First-principles data

compound & system & method & remark & kinetic energy of the scattered He [eV] & E$_{f}$/E$_{i}$ of the scattered He [%] \\
\hline
bare W(100) & one impact of a neutral 8 eV He atom, incident along the normal, on a line that passes 1.27 Å from W at the top and 1.01 Å from W 1.5 Å below the top, slab at 0 K & r2SCAN molecular dynamics & not checked against measurements; the error in the total energy is over a tenth of the energy lost; one trajectory, not a mean & 7.53 & 94.2 \\